Calculated properties

Nb3W2Mo2 (space group R-3m), (10-11) surface, 11.5 Å film; r²SCAN+SOC; vacuum work function 4.10 eV